Q: What does GGA-PBE give for Zr2VRu3Si3 (Amm2) (-2.4% biaxial strain in the (001) plane)?
A: The distance from ruthenium to the furthest atom in its first coordination sphere is 3.033 angstrom and the lattice strain Δd/d_0 of the (001) planes is 2.008 %.

Q: What does GGA-PBE give for WRuO4 (Cmmm) ((001) biaxial strain, ε = -1.2%)?
A: The distance from ruthenium to the furthest atom in its first coordination sphere is 2.034 angstrom and the lattice strain Δd/d_0 of the (001) planes is 1.568 %.

Task: estimate the r²SCAN result for Ru5Pt (Pmmn).
Answer: distance from ruthenium to the furthest atom in its first coordination sphere 2.731 angstrom

Task: estimate the GGA-PBEsol result for V3RuCo2Si3 (Imm2) (+1.2% biaxial strain in the (001) plane).
Answer: distance from ruthenium to the furthest atom in its first coordination sphere 2.511 angstrom and lattice strain Δd/d_0 of the (001) planes -1.153 %